First-principles data

clean β-Si3N4(10-10) surface, C atom (in CH3Ga; bonded to 3 H and Ga) of reacted GaMe3 (split into CH3Ga (on N) and 2 × CH3 (on Si)), at a coverage of 0.76/nm² by HSE06 ΔSCF on r2SCAN+rVV10 geometries (remark: not checked against measurements; other products may be lower) → C 1s binding energy shift with respect to C bound to 3 H and one Ga in gaseous trimethylgallium 1.03 eV
am-HfO2 with a surface OH concentration of 6.7 per nm², C atom (bonded to 3 H and Al) of intact adsorbed AlMeCl2, at a coverage of 0.84/nm² by HSE06 ΔSCF on r2SCAN+rVV10 geometries (remark: not checked against measurements; one small patch, and a learned potential made the glass; partly dissociated, with a bond stretched by over 18%) → core-level C 1s binding-energy shift (relative to C bonded to 3 H and Al in gaseous AlMeCl2) -2.83 eV